Relaxed structures from a DFT study of Re on Bi's site in BiSbTe3 (P2/m)

They can include metastable forms and reference structures, such as a clean host or a free molecule. Learned potentials proposed many of the starting structures, and made any amorphous part.

A periodic cell (Bi9ReSb10Te30, charge -1, net moment 1 μB), relaxed in DD-RSH-CAM:
50
Lattice="-7.5259 8.6777 0.0044 5.0161 4.3389 10.3884 2.5098 8.6777 -10.3928" pbc="T T T"
Sb 1.298 10.843 -8.402
Bi -2.493 13.042 -8.359
Te -3.63 15.497 -7.002
Te 0.116 8.664 -6.718
Te 0.122 13.016 -6.686
Te -1.215 6.509 -3.753
Te -1.215 10.844 -3.752
Te 2.423 8.688 -3.705
Te -5.112 13.049 -3.655
Te 2.499 12.983 -3.673
Te -1.216 15.137 -3.705
Bi -2.495 13.003 -2.051
Sb 1.244 6.498 -2.006
Bi -2.528 8.673 -2.022
Sb 1.274 10.806 -1.986
Bi 5.044 12.979 -2.019
Bi -2.49 17.315 -2.009
Sb -6.312 10.859 -1.905
Sb 1.29 15.15 -1.9
Te 0.012 4.319 -0.058
Te 0 8.69 0.007
Te 3.732 10.844 -0.009
Te 0.011 13.023 -0.006
Te -3.755 15.194 0
Te 3.743 15.18 -0.031
Te 0.011 17.316 -0.003
Te -3.877 6.725 0.182
Te -7.301 8.696 0.175
Te -3.887 10.637 0.182
Re -5.013 8.681 1.807
Bi 2.498 4.341 2.024
Sb -1.276 6.507 1.993
Sb -1.268 10.846 2.02
Sb 6.301 10.877 2.001
Bi 2.475 13.025 2.035
Sb -1.237 15.199 2.003
Bi 2.474 8.678 2.05
Te -2.825 8.652 3.323
Te 1.39 1.858 3.384
Te 5.146 8.684 3.691
Te -2.446 12.986 3.704
Te 1.16 6.498 3.777
Te 1.177 10.824 3.782
Te 1.204 15.208 3.771
Te 3.769 6.544 6.68
Te -0.118 8.697 6.731
Te -3.667 10.836 6.664
Te -0.113 13.011 6.717
Bi 2.489 8.686 8.349
Sb -1.249 10.86 8.412

A periodic cell (Bi9ReSb10Te30, charge -2), relaxed in DD-RSH-CAM with forces of up to 0.12 eV/Å left:
50
Lattice="-7.5259 8.6777 0.0044 5.0161 4.3389 10.3884 2.5098 8.6777 -10.3928" pbc="T T T"
Sb 1.299 10.855 -8.375
Bi -2.541 13.027 -8.319
Te -3.598 15.515 -6.99
Te 0.124 8.666 -6.703
Te 0.111 13.015 -6.677
Te -1.245 6.498 -3.75
Te 2.413 8.708 -3.706
Te -1.218 10.859 -3.746
Te 2.495 12.997 -3.67
Te -5.101 13.095 -3.678
Te -1.224 15.142 -3.689
Bi -2.516 12.992 -2.055
Sb 1.229 6.484 -2.031
Bi -2.561 8.669 -1.991
Sb 1.277 10.81 -1.983
Bi 5.014 12.991 -1.978
Bi -2.505 17.301 -1.985
Sb -6.338 10.84 -1.874
Sb 1.28 15.152 -1.885
Te -0.003 4.33 -0.058
Te 3.762 6.535 -0.019
Te -0.015 8.705 0.023
Te 3.726 10.834 0.002
Te 0.005 13.044 0.003
Te 3.742 15.167 -0.032
Te 0.01 17.336 -0.016
Te -7.294 8.715 0.142
Te -3.886 6.743 0.208
Te -3.904 10.622 0.226
Re -5.054 8.678 1.819
Bi 2.446 4.359 2.038
Sb -1.32 6.508 1.987
Sb -1.293 10.846 2
Bi 2.466 13.018 2.048
Sb -1.269 15.174 1.984
Bi 2.43 8.667 2.073
Sb 6.312 10.838 2.06
Te -2.88 8.665 3.298
Te 1.416 1.843 3.38
Te 5.144 8.686 3.7
Te -2.46 13.004 3.685
Te 1.126 6.506 3.807
Te 1.172 10.826 3.796
Te 1.178 15.199 3.784
Te 3.755 6.539 6.716
Te -0.136 8.701 6.724
Te -3.67 10.851 6.676
Te -0.125 13.024 6.734
Bi 2.45 8.695 8.368
Sb -1.285 10.859 8.41

A periodic cell (Bi9ReSb10Te30, charge +4), relaxed in DD-RSH-CAM:
50
Lattice="-7.5259 8.6777 0.0044 5.0161 4.3389 10.3884 2.5098 8.6777 -10.3928" pbc="T T T"
Sb 1.281 10.817 -8.378
Bi -2.502 12.996 -8.407
Te -3.635 15.485 -6.968
Te 0.106 8.674 -6.7
Te 0.113 12.968 -6.735
Te 2.473 8.678 -3.758
Te -1.207 6.524 -3.745
Te -1.198 10.843 -3.744
Te 2.453 13.063 -3.7
Te -1.204 15.142 -3.749
Te -5.144 12.951 -3.617
Bi -2.48 13.021 -2.062
Bi 4.98 12.956 -2.124
Bi -2.503 17.353 -2.057
Sb 1.241 6.512 -1.977
Bi -2.471 8.668 -2.035
Sb -6.258 10.783 -1.997
Sb 1.259 10.817 -2.025
Sb 1.212 15.184 -1.939
Te -0.022 4.403 0.013
Te 3.764 6.501 0.03
Te 0.007 8.681 0.002
Te 3.797 10.86 0.018
Te 0 12.945 0.032
Te 0.01 17.344 0.021
Te 3.782 15.167 0.061
Te -3.95 6.748 0.205
Te -3.905 10.591 0.244
Te -7.262 8.688 0.312
Sb -1.283 6.463 1.943
Re -5.075 8.688 1.86
Bi 2.576 4.375 1.992
Sb -1.271 10.891 2.02
Sb 6.261 10.875 2.011
Sb -1.223 15.243 2.04
Bi 2.472 8.691 2.051
Bi 2.458 13.012 2.074
Te 1.421 1.875 3.441
Te -2.843 8.652 3.351
Te 1.158 6.491 3.712
Te 5.135 8.725 3.716
Te -2.444 13 3.717
Te 1.128 10.813 3.781
Te 1.213 15.217 3.774
Te -3.698 10.814 6.583
Te 3.841 6.549 6.664
Te -0.113 8.678 6.749
Te -0.075 13.065 6.668
Sb -1.244 10.853 8.313
Bi 2.563 8.667 8.36

A periodic cell (Bi9ReSb10Te30, charge +4, net moment 2 μB), relaxed in DD-RSH-CAM:
50
Lattice="-7.5259 8.6777 0.0044 5.0161 4.3389 10.3884 2.5098 8.6777 -10.3928" pbc="T T T"
Te -4.782 17.341 -10.1
Sb 1.286 10.834 -8.364
Bi -2.52 13.017 -8.359
Te -3.656 15.475 -6.937
Te 0.103 8.661 -6.676
Te 0.098 12.986 -6.67
Te -1.163 6.531 -3.769
Te -1.194 10.856 -3.788
Te 2.448 8.656 -3.727
Te 2.45 13.007 -3.726
Te -1.203 15.158 -3.736
Te -5.121 12.983 -3.645
Bi -2.464 8.666 -2.061
Bi -2.475 13.036 -2.065
Bi 4.965 12.976 -2.112
Sb 1.258 6.502 -1.974
Sb -6.269 10.814 -2.033
Sb 1.249 10.79 -2.05
Sb 1.239 15.179 -1.954
Bi -2.51 17.357 -2.03
Te -0.028 4.344 0.024
Te -0.004 8.657 0.019
Te 3.777 10.854 0.005
Te 0.016 12.997 0.024
Te -3.75 15.173 0.016
Te 3.785 15.185 0.007
Te 0.023 17.353 0.022
Te -3.906 6.718 0.19
Te -3.899 10.621 0.207
Re -5.035 8.674 1.806
Bi 2.497 4.345 2.032
Sb -1.294 6.5 2.012
Sb -1.288 10.89 2.021
Sb 6.283 10.89 2.019
Sb -1.238 15.22 2.023
Bi 2.483 8.694 2.075
Bi 2.459 13.032 2.072
Te -2.809 8.682 3.397
Te 1.391 1.865 3.481
Te 5.125 8.684 3.718
Te -2.445 13.006 3.711
Te 1.154 6.49 3.778
Te 1.147 10.825 3.787
Te 1.187 15.206 3.79
Te 3.814 6.546 6.612
Te -3.675 10.831 6.601
Te -0.083 8.701 6.701
Te -0.072 13.054 6.653
Bi 2.555 8.654 8.33
Sb -1.234 10.839 8.299
